DFT results

Q: What does vdW-DF3-opt2 give for LiCNS(010) surface [Pnma, no. 62] (3.6 Å thick film) (remark: doubtful: it includes the strain energy of another functional's geometry)?
A: The surface energy is 0.19 J/m2.

Task: estimate the r²SCAN+rVV10 result for the (100) surface of AlAsO4 [Cmmm] (9.0 Å film).
Answer: surface energy 2.88 J/m2